PBE+D3(BJ) run on trigonal ordered ZrS₁.₅Te₀.₅ in P3m1, no. 156, neutral missing tellurium atom (VTe), 24-atom cell finished: mean outward relaxation of the nearest neighbours around the defect = 0.222 Å, maximum change in position of a host atom = 0.624 Å
r2SCAN run on hexagonal lanthanum trichloride in P6₃/m, no. 176, neutral missing lanthanum atom (VLa), 24-atom cell finished: mean outward relaxation of the nearest neighbours around the defect = 0.079 Å, maximum change in position of a host atom = 0.210 Å
PBEsol run on CaMnSi in P4/nmm, neutral Ca vacancy, 24-atom cell finished: mean outward relaxation of the nearest neighbours around the defect = -0.018 Å, maximum change in position of a host atom = 0.188 Å
PBEsol run on hexagonal tantalum(IV) carbide (TaC) in P6₃mc, no. 186, neutral missing tantalum atom (VTa) (site 2 of 3), 36-atom cell finished: mean outward relaxation of the nearest neighbours around the defect = 0.186 Å, maximum change in position of a host atom = 0.397 Å